PBE gives Ni5Ta6B4 in Immm a maximum local moment m_max of 0.24 μ_B, a net magnetization of 0.03 T, a magnitude of the spin polarization at the Fermi level of 2 % and an E(lowest non-FM order) − E(FM) of 0.0 meV per magnetic atom.